Simulation summary

Compound & Case & Method & Remark & Longest intra-adsorbate Si-H bond length [angstrom] & Si–Cl bond length in the adsorbate [angstrom] \\
\hline
SiH3Cl adsorbed on Si-terminated Mo3Si(110) precovered with 17.0 O per nm² & slab area 1.35 × 10⁻¹⁴ cm² per cell & rev-vdW-DF2 & the surface itself rearranges; the layer rearranges into a lower form than its reference; it may split as it lands; the search may have missed a lower arrangement of the layer; may include a further rebuilding of the surface & 1.50 & 2.06 \\